Computed values

With DFT-r2SCAN, we obtain for hexagonal Sc2O2Se [P63/mmc, no. 194] a K0 of 138 GPa.
Calculations on cubic zirconium(IV) oxide with r2SCAN+rVV10 yield a K0 of 262 GPa. Experimentally, ZrO2 (cubic, Fm-3m) has a bulk modulus of 239 GPa (film, nanostructure, nanocrystalline, 5-10 nm grains, stabilizer-free, derived from indentation, nanoindentation).
Calculations on cubic Ti3ZnN [Pm-3m, no. 221] with DFT-r2SCAN yield a K0 of 174 GPa.
Calculations on trigonal Mg3Au2Zn [P-3m1, no. 164] with DFT-r2SCAN yield a K0 of 78 GPa.
Calculations on Ca3ZnO4 [P63mc] with DFT-r2SCAN yield a K0 of 95 GPa.
Calculations on tetragonal Ba3OTe2 [P4/nmm, no. 129] with DFT-r2SCAN yield a K0 of 26 GPa.
Calculations on monoclinic Na2VO3 [C2/c, no. 15] with DFT-r2SCAN yield a K0 of 99 GPa.
Calculations on triclinic SrZnV(PO4)2 [P-1, no. 2] with r2SCAN+U yield a K0 of 90 GPa.
Calculations on tetragonal Sc4Co3Al16 [P4/mmm, no. 123] with DFT-r2SCAN yield a K0 of 106 GPa.
With DFT-r2SCAN, we obtain for monoclinic ScNbO4 (scandium orthoniobate) [C2/m, no. 12] a K0 of 166 GPa.
With r2SCAN+rVV10, we obtain for LiCaNi2P2 [P-3m1] a K0 of 104 GPa.
Calculations on OsGa [Pm-3m] with DFT-r2SCAN yield a K0 of 259 GPa.